DFT results

- IrF6_ad → IrF5_ad + F_ad on IrSi (011) (Si-terminated, axes b < a < c): RPBE//rev-vdW-DF2 (remark: it probably has a faster way to split; the saddle is mainly another motion than the bond's breaking) activation energy from the adsorbed reactant 0.30 eV, apparent activation barrier, referenced to the gas-phase reactant -3.12 eV
- zinc-blende SiGe (space group F-43m), H-vacancy pair (H(i)–V(Si)), an ordered alloy, charge -2, spin 1/2, about Cs symmetry, nucleus: Si with 4 Ge at 2.40 Å, 6.19 Å from the atom with the most spin, mean of 2 alike: HSE06 net spin within the atom's Voronoi cell 0.008 electrons, net s-electron spin within the atom's projector augmented-wave sphere 0.001 electrons, PAW-sphere p spin population of the atom 0.003 electrons